First-principles data

We ran LDA on a Ga₂NP(010) slab in Cm (5.3 Å thick film) and found that its EA is 4.61 eV. We ran HSE03 on Ga₂₅In₂Hf₉ in Imm2 (mid pair) (remark: doubtful: it includes the strain energy of another functional's geometry) and found that its defect–defect interaction energy (negative if attractive) is -0.055 eV. We ran r2SCAN+SOC on Ta_{Zr} in Mo₂ZrSiC₄ in P3m1 (on 1 of 4 sublattice sites) and found that its mean density of states in a window of roughly ±0.4 eV centred on E_F is 0.316 states/eV per atom. We ran OFR2 on neutral V_{Nb} in Nb₃N₂ in R3̄c (40-atom supercell, Nb-rich conditions) (remark: doubtful: it includes the strain energy of another functional's geometry) and found that its energy of formation is 2.23 eV. We ran r2SCAN+D3(BJ)-ATM on Ti2VGe2 in P4/mbm and found that its mean density of states in a window of roughly ±0.2 eV centred on E_F is 0.529 states/eV per atom. When Rb4NiO4 in C2/m is calculated with r2SCAN+rVV10, the net spin moment is 0.22 Bohr magnetons per atom. We ran PBEsol on neutral Zr_{V} in VZrO₄F in C2/m (28-atom cell, μ_i = μ_i(pure element)) and found that its energy of formation is 0.94 eV. We ran r2SCAN+rVV10 on ordered Sn₀.₅Ge₀.₅Se in P2₁/c and found that its hole effective mass m_h* harmonically averaged over directions is 0.359 m₀.